r²SCAN ΔSCF run on amorphous mixed oxide of indium, gallium and zinc in the atomic proportions 1:3:2, Zn atom (neighbours O at 2.02, 2.03, 2.03 and 2.17 Å; H at 1.83 Å; nearest metal Zn at 2.96 Å; 1.83 Å from the defect) at interstitial H (charge -1; as H on metal; nearest metals Zn at 1.8 Å, In at 2.0 Å, Zn at 2.6 Å, Ga at 2.8 Å and Ga at 2.9 Å) (remark: not checked against measurements; a learned potential made the glass; usually not the lowest form at this charge; without the cell's charged background, about 0.2 eV higher per unit of positive charge) finished: zinc 2p core-level binding energy minus its mean value in the film without defects = -0.06 eV
optB88-vdW//rev-vdW-DF2 run on CH3/Ir(100) adsorption system (remark: the same calculation in rev-vdW-DF2 missed its lab check on binding energies) finished: Gibbs free energy change on adsorption (harmonic) at 200 °C and 10 Pa = -1.02 eV, Gibbs free energy change on adsorption (harmonic) at 300 °C and 10 Pa = -0.78 eV, Gibbs free energy change on adsorption (harmonic) at 400 °C and 10 Pa = -0.53 eV
ωB97M-V/SMD//B3LYP-D4 run on aqueous cleavage of the Si-O bond of Si(OH)3-OB(OH)3⁻ (a cluster model of borosilicate glass) by two HF, associative reaction path, 1 M etchant as a preformed complex, 3 added explicit waters (remark: this method missed its lab check) finished: ΔE_elec of the product complex vs. separated reactants = -94.6 kJ/mol
harmonic transition-state theory on optB88-vdW//rev-vdW-DF2 run on dissociation of Al(CH3)2Cl* into Al(CH3)Cl* and CH3* on the Al-terminated RuAl(100) slab precovered by CH3 at 6.5 per nm², in-plane cell area 1.07 nm² (remark: the same calculation in rev-vdW-DF2 missed its lab check on clean surfaces' barriers; an adsorbed state may be short-lived; the saddle has no imaginary mode on a rigid slab; the layer rearranges into a higher form than its reference, and a lower one may exist; may be too fast, as any rise to the separated fragments isn't counted) finished: log10 of the forward rate constant in s⁻¹ at 200 °C = -5.5, log10 of the forward rate constant in s⁻¹ at 300 °C = -2.8, log10 of the forward rate constant in s⁻¹ at 400 °C = -0.9
HSE06-D3(BJ)//r²SCAN+rVV10 with a ωB97M-V cluster correction run on β-Si3N4(0001) terminated with 6.0 NH2 and 6.0 NH groups per nm², reaction N-H* + N-Si(NH2)3* → (N)2Si(NH2)2* + NH3 (condensation; following N-H* + SiCl4 → N-SiCl3* + HCl and then N-SiCl3* + NH3 → N-SiCl2(NH2)* + HCl and then N-SiCl2(NH2)* + NH3 → N-SiCl(NH2)2* + HCl and then N-SiCl(NH2)2* + NH3 → N-Si(NH2)3* + HCl; the grafted Si is bonded to one NH of the surface), in-plane supercell area of 1.50 nm² (remark: not checked against measurements; a higher saddle may lie on the way; the by-product is still bonded) finished: reverse activation energy relative to the adsorbed products = 0.43 eV
B3LYP-D4/C-PCM with no outer waters run on monoanion [Pt(SO4)(OH)(H2O)2]⁻ in water solution, square planar, singlet, ligand bound by 1 sulfuryl O; ligand, in any protonation state: sulfate finished: bond length Pt–O(sulfuryl) = 2.020 Å, Pt–OH bond length = 1.984 Å, min. Pt–water bond length = 2.077 Å, maximum Pt–O(water) bond length = 2.106 Å
rev-vdW-DF2//r²SCAN+rVV10 run on bare α-Al2O3(0001), reaction BCl3 → BCl2* + Cl* (dissociative adsorption), 1.37 nm² cell (remark: r2SCAN+rVV10 missed its lab check on barriers) finished: activation energy from the adsorbed state = 0.08 eV, saddle-point energy relative to the separated reactants = -1.86 eV
r²SCAN+rVV10 run on amorphous Si44O66 (SiOₓ, x = 1.5), reaction Si-O + H2 → Si-H + H-O of one molecule with one Si-O bond, one typical site, d(Si–O) = 1.6 Å, ∠Si–O–Si = 156°, attacked Si coordination 4 O, leaving O coordination 2 Si, molecule not yet present (remark: the glass is a bond-switching model) finished: Bader charge on the attacked Si atom = 3.27 e, partial charge (Bader) on the leaving O = -1.64 e
HSE06 ΔSCF on r²SCAN geometries run on amorphous InGaO_x (In/Ga = 1/5), Ga atom (neighbours O at 1.86, 1.92, 1.93 and 2.15 Å; H at 1.54 Å; nearest metal Ga at 3.04 Å; 1.54 Å from the defect) at interstitial H (charge -1; as H on metal; nearest metals Ga at 1.5 Å, Ga at 2.3 Å, Ga at 2.9 Å, Ga at 3.3 Å and In at 3.4 Å) (remark: not checked against measurements; a learned potential made the glass; usually not the lowest form at this charge; without the cell's charged background, about 0.2 eV higher per unit of positive charge) finished: gallium 2p core-level binding energy minus its mean value in the film without defects = -0.49 eV
r²SCAN+rVV10 run on initially clean Ag(111) after adsorption of 10.4 H atoms per nm², removal of one surface atom as AgH(g), surface area of 0.86 nm² per cell (remark: not checked against measurements; an upper bound) finished: removal energy at the easiest site found, with any ligands taken from the surface = 3.51 eV
HSE06 run on rutile (titanium(IV) oxide), molybdenum-for-titanium substitution, charge +1, spin 1/2, about Cs symmetry, nucleus: O with 3 Ti at 1.95 Å, 5.44 Å from the atom with the most spin, mean of 2 alike (remark: its structure isn't quite that of the measured centre) finished: a_iso(¹⁷O) = -1.94 MHz, ¹⁷O anisotropic hfi parameter (A∥ − a)/2 = -0.04 MHz, CQ(¹⁷O) = 1.66 MHz, asymmetry parameter of the electric-field-gradient (EFG) tensor = 0.82, local spin population from Voronoi analysis = 0.000 electrons
r²SCAN on HSE06 geometries run on 4H-carborundum, antisite carbon on the silicon sublattice neighboring an oxygen-for-carbon substitution, 4H polytype, charge +1, spin 1/2, on the hexagonal site of C and the quasi-cubic site of Si, about Cs symmetry, nucleus: C with 1 C at 1.56 Å and 3 Si at 1.91 to 1.95 Å, 1.56 Å from the atom with the most spin, mean of 3 alike (remark: in a test radical the isotropic part was over 25% off the all-electron value) finished: ¹³C isotropic hyperfine parameter a_iso = -18.9 MHz, dipolar ¹³C hyperfine coupling constant T (A∥ = a_iso + 2T) = 1.88 MHz